compound; symmetry; functional; Pugh ratio (K/G); longitudinal elastic wave velocity (v_l) [km/s]; v_t [km/s]; Debye velocity [km/s]; Debye temp. [K]; lower limit of lattice thermal conductivity [W/m·K]
NbOBr₂Cl; C2, no. 5; r2SCAN+rVV10; 1.50; 2.95; 1.75; 1.94; 198; 0.42